Simulation summary

DFT-HSE06 gives MgCd₂Ni₂O₅ (magnesium cadmium nickel oxide) (#8) a formation energy per atom of -1.34 eV/atom.
DFT-PBEsol predicts that Li3NbO4 (C2/m) has a formation energy per atom of -2.47 eV/atom.
MACE-MPA-0 (machine-learned potential) gives ZrSn₃SSe₇ (#8) (remark: doubtful: it includes the strain energy of another functional's geometry) a formation energy per atom of -0.58 eV/atom.
BEEF-vdW predicts that the Cr-Au-Mg compound CrAu₄Mg₃ (#139) (remark: not the ground state) has a formation energy per atom of -0.39 eV/atom.
DFT-r2SCAN predicts that Mn₄Fe₅Si₃ (manganese iron silicide) (#44) has a formation energy per atom of -0.20 eV/atom.
DFT-r2SCAN gives the Ta-Ru-Co-Cu compound Ta₄Ru₂CoCu (#38) a formation energy per atom of -0.18 eV/atom.
r2SCAN+D4 predicts that C₆H₉InF₃NO (#14) (remark: doubtful: it includes the strain energy of another functional's geometry) has a formation energy per atom of -0.70 eV/atom.
SOGGA predicts that MnRhTe (F-43m) has a formation energy per atom of -0.17 eV/atom.